Computed values

Bi₂Ga₂AlN₅ in #119 by PET-OMAD-S (machine-learned potential) (remark: without LO-TO splitting) -> top zone-centre optical mode 582 cm-1
V₂H in #12, +1% biaxial strain in the (001) plane by PET-OMAD-S (machine-learned potential) -> strain energy per atom 1.325 meV/atom, mean biaxial stress (tension positive) 2.249 GPa